1. vacancy-compensated La-doped Hf0.5Zr0.5O2 (monoclinic, P21/c) with 6.25% La on cation sites and 1.56% vacancies on O sites, clamped to the polar phase's (001) plane at -2% biaxial strain, in its own lowest orientation, one quasi-random Hf15Zr15La2O63 cell: r²SCAN+rVV10 V per cation 34.10 Å^3, mean biaxial stress (tension positive) -9.0 GPa
2. polar orthorhombic (Pca21) HfO2 with Ba on 3.12% of the cation sites and compensating vacancies on 1.56% of the O sites, (001) film at 0% biaxial strain, one quasi-random Hf31BaO63 cell, uniform polarization reversal with the polar and spacer layers swapping roles: r²SCAN+rVV10 saddle-point volume per cation site 33.87 Å^3, calculated band gap (at the transition state) 4.35 eV
3. Ti-doped m-Hf0.5Zr0.5O2 (P21/c), 6.25 cat% Ti, clamped to the polar phase's (111) plane at +1% biaxial strain, in its own lowest orientation, one quasi-random Hf15Zr15Ti2O64 cell: r²SCAN+rVV10 V per cation 32.80 Å^3, mean biaxial stress (tension positive) -5.1 GPa
4. polar orthorhombic (Pca21) Hf0.5Zr0.5O2 with Lu on 12.5% of the cation sites and Ta on 12.5% of the cation sites, stress-free, one quasi-random Hf12Zr12Lu4Ta4O64 cell, lowest unconstrained path found for polarization reversal in 32 formula units: r²SCAN+rVV10 saddle-point volume per cation site 33.89 Å^3, calculated band gap (at the transition state) 4.25 eV
5. Hf0.5Zr0.5O2:Ce (Pca2₁, Ce on 6.25% of cation sites), (111) film at -3% biaxial strain, one quasi-random Hf15Zr15Ce2O64 cell, uniform polarization reversal through the tetragonal structure: r²SCAN+rVV10 saddle-point volume per cation site 33.51 Å^3, calculated band gap (at the transition state) 2.65 eV
6. wurtzite GaN doped with 8.33% B on the cation sites, (0001) film at -1% biaxial strain, one quasi-random Ga44B4N48 cell, lowest unconstrained path found for polarization reversal in 48 formula units: r²SCAN+rVV10 saddle-point volume per cation site 21.73 Å^3, c/a ratio at the transition state 1.695, calculated band gap (at the transition state) 2.32 eV
7. polar orthorhombic (Pca21) HfO2 with B on 12.5% of the cation sites and compensating vacancies on 3.12% of the O sites, stress-free, one quasi-random Hf28B4O62 cell, lowest unconstrained path found for polarization reversal in 32 formula units: r²SCAN+rVV10 (remark: the saddle is unconfirmed) saddle-point volume per cation site 33.03 Å^3, calculated band gap (at the transition state) 4.45 eV
8. polar orthorhombic Hf0.5Zr0.5O2 (space group 29) with cation-site Al at 6.25% and compensating O vacancies on 1.56% of the O sublattice, (001) film at +2% biaxial strain, one quasi-random Hf15Zr15Al2O63 cell, uniform polarization reversal through the tetragonal structure: r²SCAN+rVV10 (remark: the tetragonal structure is distorted) saddle-point volume per cation site 34.34 Å^3, calculated band gap (at the transition state) 3.89 eV